Calculated properties

Cu$_{2}$O (cuprous oxide) (Pn$\bar{3}$m, No. 224), Vac$_\text{O}$–Zn$_\text{Cu}$ complex, charge +1, atom: Cu with 1 O at 1.93 Å, 2 Cu at 2.42 to 2.43 Å and 1 Zn at 2.48 Å, 1.5 Å from the defect / PBEsol ΔSCF on r2SCAN geometries (remark: such values missed their lab check, which had only other elements) / E$_{B}$(Cu 2p) − E$_{B}$(Cu 2p, perfect crystal) 0.71 eV
monoclinic hafnium oxide, Cu$_\text{i}$–Y$_\text{Hf}$ complex, charge 0, atom: Cu with 5 O at 1.96 to 2.45 Å and 3 Hf at 2.49 to 2.77 Å, part of the defect / PBEsol ΔSCF on r2SCAN geometries (remark: such values missed their lab check, which had only other elements) / Cu 2p core-level binding energy shift relative to substitutional Cu on the Hf site in charge state -3 2.70 eV
alpha-quartz SiO2 (P3221), Ge on Si's site next to interstitial Cu, charge +1, atom: Cu with 2 O at 1.92 Å, part of the defect / PBEsol ΔSCF on r2SCAN geometries (remark: such values missed their lab check, which had only other elements) / Cu 2p core-level binding energy shift relative to interstitial Cu in charge state +1 -0.12 eV